According to B2GP-PLYP-D3(BJ)//ωB97X-D3(BJ), gaseous Ni(dmae)2 (name: bis(2-dimethylaminoethoxo)nickel) (remark: not checked against measurements; spin-contaminated) has a vertical IE of 6.70 eV.